{"formula": "amorphous Al2O3 with 7.2 OH per nm²", "case": "reaction [C4H9O3P]H* + HfCl4 → [C4H9O3P]HfCl3* + HCl at a full inhibitor layer of butylphosphonic acid (bound by BuPO3H2 + OH* → PC4H10O3* + H2O; 5.4 per nm²), less one molecule per cell,, 1.11 nm² cell, gas at 10 Pa", "xc": "transition-state theory on HSE06-D3(BJ)//r2SCAN+rVV10", "remark": "not checked against measurements; a chelated product may be lower; one patch of a glass that a learned potential made; the reference layer relaxed to a lower form; the slab has a lower form; with estimated vibrations", "log10 of the back-reaction rate constant in s⁻¹ at 250 °C": 11.1}